DFT results

[RPBE//r2SCAN+rVV10] O-precovered Ru(0001) (θ_O = 0.25 ML, hcp hollows, 2×2) with Cl adsorbed at 7.9 atoms/nm², reaction HCl(g) → Cl(surface) + 1/2 H2(g), 1.01 nm² surface cell (remark: r2SCAN+rVV10 missed its lab check): mean reaction energy (from zero up to this coverage) = -0.35 eV
[rev-vdW-DF2//r2SCAN+rVV10] NiAl (110) surface, bare before adsorption, with 1.1 × 10¹⁴ N atoms/cm² adsorbed, reaction 1/2 N2(g) → N(surface), 0.92 nm² surface cell (remark: r2SCAN+rVV10 missed its lab check): mean reaction energy (from zero up to this coverage) = -0.37 eV
[rev-vdW-DF2//r2SCAN+rVV10] clean (101) surface of anatase TiO2 with 5.2 O nm⁻² exchanged for F at a ratio of 2 F per O, reaction O(surface) + F2(g) → 2 F(surface) + 1/2 O2(g), 1.16 nm² surface cell (remark: not checked against measurements): mean reaction energy (from zero up to this coverage) = -4.30 eV
[rev-vdW-DF2//r2SCAN+rVV10] initially bare α-quartz SiO2(0001), closed by siloxane bridges, after adsorbing 0.7 HBr per nm², reaction HBr(g) → HBr(surface, split or whole), 1.44 nm² cell (remark: not checked against measurements; a rebuilt layer, which a real surface needn't reach): mean reaction energy (from zero up to this coverage) = -0.77 eV
[HSE06//r2SCAN+rVV10] originally adsorbate-free amorphous HfO2 following oxygen-to-fluorine exchange (2.5 O removed per nm², 2 F added per O removed), reaction O(surface) + F2(g) → 2 F(surface) + 1/2 O2(g), 1.20 nm² surface cell (remark: not checked against measurements; a rebuilt layer, which a real surface needn't reach; one patch of a glass that a learned potential made): mean reaction energy (from zero up to this coverage) = -5.46 eV
[rev-vdW-DF2//r2SCAN+rVV10] bare Ir(111) following sulfur adsorption, 5.2 × 10¹⁴ cm⁻² S added, reaction H2S(g) → S(surface) + H2(g), 0.76 nm² surface cell (remark: r2SCAN+rVV10 missed its lab check): mean reaction energy (from zero up to this coverage) = -2.24 eV
[r2SCAN+rVV10] initially bare C-type (bixbyite) In2O3(111) after 2-for-1 substitution of F for O at 1.7 O sites per square nanometer, reaction O(surface) + 2 HF(g) → 2 F(surface) + H2O(g), 1.78 nm² surface cell (remark: not checked against measurements): mean reaction energy (from zero up to this coverage) = -2.26 eV, mean reaction energy (from 0.6 per nm² up to this coverage) = -2.22 eV
[RPBE//r2SCAN+rVV10] bare Ni(100) following nitrogen adsorption, 16.7 × 10¹⁴ cm⁻² N added, reaction 1/2 N2(g) → N(surface), 0.96 nm² surface cell (remark: r2SCAN+rVV10 missed its lab check; a rebuilt layer, which a real surface needn't reach; its electronic state is in doubt): mean reaction energy (from zero up to this coverage) = 0.16 eV, mean reaction energy (from 12.5 per nm² up to this coverage) = 0.29 eV
[rev-vdW-DF2//r2SCAN+rVV10] initially bare Cu(110), after adsorbing 22.3 O per nm², reaction 1/2 O2(g) → O(surface), 0.72 nm² cell (remark: r2SCAN+rVV10 missed its lab check; a rebuilt layer, which a real surface needn't reach; r2SCAN+rVV10's magnetism here may be an artefact): mean reaction energy (from zero up to this coverage) = -1.45 eV, mean reaction energy (from 16.7 per nm² up to this coverage) = -1.31 eV
[RPBE//r2SCAN+rVV10] 2×1-reconstructed Si0.5Ge0.5(100) surface, one H per dimer atom, after 3.3 H per square nanometre are replaced by I, reaction H(surface) + 1/2 I2(g) → I(surface) + 1/2 H2(g), 1.23 nm² surface cell (remark: r2SCAN+rVV10 missed its lab check on metals; one random arrangement of the alloy): mean reaction energy (from zero up to this coverage) = -0.76 eV
[RPBE//r2SCAN+rVV10] initially bare (100) surface of TiN after N→O exchange of 5.6 per nm², reaction N(surface) + 1/2 O2(g) → O(surface) + 1/2 N2(g), 0.71 nm² surface cell (remark: not checked against measurements): mean reaction energy (from zero up to this coverage) = -1.94 eV
[rev-vdW-DF2//r2SCAN+rVV10] bare Al(110) following nitrogen adsorption, 1.1 × 10¹⁴ cm⁻² N added, reaction 1/2 N2(g) → N(surface), 0.90 nm² surface cell (remark: r2SCAN+rVV10 missed its lab check): mean reaction energy (from zero up to this coverage) = -1.25 eV
[RPBE//r2SCAN+rVV10] Cl/β-Si3N4(10-10) (9.1 adatoms per nm² on the initially bare surface), reaction 1/2 Cl2(g) → Cl(surface), 1.32 nm² surface cell (remark: not checked against measurements; a rebuilt layer, which a real surface needn't reach): mean reaction energy (from zero up to this coverage) = -1.15 eV, mean reaction energy (from 6.0 per nm² up to this coverage) = 0.21 eV
[RPBE//r2SCAN+rVV10] rearranged model of amorphous Al2O3 with OH termination in which fluorine replaces 1.8 OH groups per square nanometer, reaction OH(surface) + 1/2 F2(g) → F(surface) + 1/2 O2(g) + 1/2 H2(g), 1.11 nm² surface cell (remark: not checked against measurements; one patch of a glass that a learned potential made): mean reaction energy (from zero up to this coverage) = -0.91 eV
[rev-vdW-DF2//r2SCAN+rVV10] initially bare Ag(100), after adsorbing 6.0 Cl per nm², reaction 1/2 Cl2(g) → Cl(surface), 1.33 nm² cell (remark: r2SCAN+rVV10 missed its lab check): mean reaction energy (from zero up to this coverage) = -1.77 eV, mean reaction energy (from 3.0 per nm² up to this coverage) = -1.73 eV
[RPBE//r2SCAN+rVV10] reconstruction of the F-bearing fluorinated (10-10) face of hexagonal wurtzite ZnO, with 3.0 O removed per nm² and 2 F put in place of each, reaction O(surface) + F2(g) → 2 F(surface) + 1/2 O2(g), 1.34 nm² surface cell (remark: not checked against measurements; a rebuilt layer, which a real surface needn't reach): mean reaction energy (from zero up to this coverage) = -3.80 eV
[HSE06//r2SCAN+rVV10] originally adsorbate-free amorphous InGaZnO4 following oxygen-to-fluorine exchange (6.0 O removed per nm², 2 F added per O removed), reaction O(surface) + F2(g) → 2 F(surface) + 1/2 O2(g), 1.16 nm² surface cell (remark: not checked against measurements; one patch of a glass that a learned potential made): mean reaction energy (from zero up to this coverage) = -4.77 eV
[r2SCAN+rVV10] MoS2 monolayer with Cl on 8.6 S sites per nm², reaction S(surface) + 1/2 Cl2(g) → Cl(surface) + 1/2 S2(g), 1.40 nm² surface cell (remark: not checked against measurements; a rebuilt layer, which a real surface needn't reach): mean reaction energy (from zero up to this coverage) = 1.04 eV
[rev-vdW-DF2//r2SCAN+rVV10] initially bare Ge(100), with buckled dimers (p(2×2)), after adsorbing 3.1 F per nm², reaction F(g) → F(surface), 1.28 nm² cell (remark: r2SCAN+rVV10 missed its lab check on metals): mean reaction energy (from zero up to this coverage) = -4.68 eV
[r2SCAN+rVV10] initially bare RuAl(110), after adsorbing 16.0 N per nm², reaction NH3(g) → N(surface) + 3/2 H2(g), 1.00 nm² cell (remark: this method missed its lab check; a rebuilt layer, which a real surface needn't reach; r2SCAN+rVV10's magnetism here may be an artefact): mean reaction energy (from zero up to this coverage) = 0.46 eV
[RPBE//r2SCAN+rVV10] hydroxylated rutile SnO2(110), with 4.7 terminal OH and 4.7 bridging OH per nm², after replacing 0.8 OH per nm² by F, reaction OH(surface) + HF(g) → F(surface) + H2O(g), 1.29 nm² cell (remark: not checked against measurements; sensitive to the slab's thickness): mean reaction energy (from zero up to this coverage) = -0.31 eV
[r2SCAN+rVV10] fluorinated β-Ga2O3(010) (rearranged, terminal + bridging F) with 0.7 HF/nm² adsorbed, reaction HF(g) → HF(surface, split or whole), 1.37 nm² surface cell (remark: not checked against measurements; a rebuilt layer, which a real surface needn't reach): mean reaction energy (from zero up to this coverage) = -1.08 eV
[HSE06//r2SCAN+rVV10] HCl/GaN(10-10) (3.0 molecules nm⁻² adsorbed on the clean surface), reaction HCl(g) → HCl(surface, split or whole), 0.99 nm² surface cell (remark: not checked against measurements): mean reaction energy (from zero up to this coverage) = -2.99 eV, mean reaction energy (from 2.0 per nm² up to this coverage) = -2.72 eV
[r2SCAN+rVV10] AlN(10-10) from a bare start, with 3.2 N per nm² substituted, each by 3 F, reaction N(surface) + 3 HF(g) → 3 F(surface) + NH3(g), 0.93 nm² surface cell (remark: not checked against measurements): mean reaction energy (from zero up to this coverage) = -6.21 eV, mean reaction energy (from 2.2 per nm² up to this coverage) = -5.32 eV
[rev-vdW-DF2//r2SCAN+rVV10] initially bare Pt(111), after adsorbing 11.2 O per nm², reaction 1/2 O2(g) → O(surface), 0.80 nm² cell (remark: r2SCAN+rVV10 missed its lab check; a rebuilt layer, which a real surface needn't reach; r2SCAN+rVV10's magnetism here may be an artefact): mean reaction energy (from zero up to this coverage) = -0.93 eV, mean reaction energy (from 7.5 per nm² up to this coverage) = -0.71 eV
[r2SCAN+rVV10] F-adsorbed Si(100) (θ = 3.4 F/nm², clean starting surface: p(2×2), buckled dimers), reaction F(g) → F(surface), 1.18 nm² surface cell (remark: this method missed its lab check on metals): mean reaction energy (from zero up to this coverage) = -5.73 eV
[HSE06//r2SCAN+rVV10] initially bare diamond(100), with symmetric dimers (2×1), after adsorbing 23.7 O per nm², reaction H2O(g) → O(surface) + H2(g), 1.01 nm² cell (remark: r2SCAN+rVV10 missed its lab check on metals; a rebuilt layer, which a real surface needn't reach; r2SCAN+rVV10's magnetism here may be an artefact): mean reaction energy (from zero up to this coverage) = 0.17 eV
[RPBE//r2SCAN+rVV10] InP (110) surface, bare before adsorption, with 5.4 × 10¹⁴ F atoms/cm² adsorbed, reaction HF(g) → F(surface) + 1/2 H2(g), 1.47 nm² surface cell (remark: r2SCAN+rVV10 missed its lab check on metals; a rebuilt layer, which a real surface needn't reach): mean reaction energy (from zero up to this coverage) = -0.31 eV
[RPBE//r2SCAN+rVV10] rearranged form of bare C54-TiSi2(001), after adsorbing 3.8 H per nm², reaction H(g) → H(surface), 1.57 nm² surface cell (remark: not checked against measurements): mean reaction energy (from zero up to this coverage) = -2.30 eV
[RPBE//r2SCAN+rVV10] MgO(100) from a bare start, with 5.7 O per nm² substituted, each by 2 Cl, reaction O(surface) + 2 HCl(g) → 2 Cl(surface) + H2O(g), 1.41 nm² surface cell (remark: not checked against measurements; a rebuilt layer, which a real surface needn't reach): mean reaction energy (from zero up to this coverage) = -0.62 eV, mean reaction energy (from 2.8 per nm² up to this coverage) = -0.56 eV